Simulation summary

DFT (PBE) gives a B_{C} center (site 1 of 2) in SiCO4 (P1) (substituted fraction x = 1/4) a total spin magnetic moment of the cell of 1 μ_B and a maximum atom-resolved spin moment of 0.270 μ_B. DFT (PBEsol) gives a neutral F interstitial in Ga3AsN2 (Cmc21) (36-atom cell) a total spin magnetic moment of the cell of 1 μ_B and a maximum atom-resolved spin moment of 0.206 μ_B. PBEsol+U predicts that a neutral Fe_{i} center in barium monoferrite (Fe2BaS4) (28 atoms/cell) has a total spin magnetic moment of the cell of 2.006 μ_B and a maximum atom-resolved spin moment of 3.530 μ_B. DFT-LDA predicts that a Ta_{Sn} center in SnGeSi2O8 (Immm) (substituted fraction x = 1/4) has a total spin magnetic moment of the cell of 0.926 μ_B and a maximum atom-resolved spin moment of 0.516 μ_B. DFT (PBE) predicts that a neutral V_{Ge} center (site 2 of 2) in germanium nitride (Ge3N4) (P31c) (28 atoms/cell) (remark: doubtful: the moment doesn't fit the electron count, so bands are partly filled on this k-mesh) has a total spin magnetic moment of the cell of 3.502 μ_B and a maximum atom-resolved spin moment of 0.605 μ_B. HSE06 hybrid DFT predicts that In substituting for Ti (site 2 of 2) in HfWTi2O8 (Cmm2) (1 in 4) has a total spin magnetic moment of the cell of 1 μ_B and a maximum atom-resolved spin moment of 0.399 μ_B. r2SCAN meta-GGA predicts that a neutral V_{Na} center in alpha-sodium aluminate (R-3m) (52 atoms/cell) (remark: doubtful) has a total spin magnetic moment of the cell of 1 μ_B. DFT (PBEsol) gives a neutral V_{Bi} center in demicheleite-(I) (bismuth sulfoiodide) (Pnma) (24 atoms/cell) a total spin magnetic moment of the cell of 0.999 μ_B and a maximum atom-resolved spin moment of 0.158 μ_B. r2SCAN meta-GGA gives a N_{O} center (next to 1 Hf and 2 Zr) in TiZr2HfO8 (C222) (dopant: N, 12.5%) a total spin magnetic moment of the cell of 0.999 μ_B. PBEsol+D3(BJ) gives a neutral V_{B} center in cristobalite-type boron arsenate (30 atoms/cell) a total spin magnetic moment of the cell of 1 μ_B and a maximum atom-resolved spin moment of 0.467 μ_B. PBE+D3(BJ) gives a neutral V_{La} center in lanthanum oxide (La2O3) (P6/mmm) (+2% biaxial strain in the (0001) plane, 30-atom supercell) (remark: doubtful: the moment doesn't fit the electron count, so bands are partly filled on this k-mesh) a total spin magnetic moment of the cell of 2.502 μ_B and a maximum atom-resolved spin moment of 0.213 μ_B. vdW-DF-cx gives a Cl_{S} center (site 5 of 5) in Sn4VS5Se5 (Cm) (dopant: Cl, 10%) a total spin magnetic moment of the cell of 2.999 μ_B and a maximum atom-resolved spin moment of 1.681 μ_B.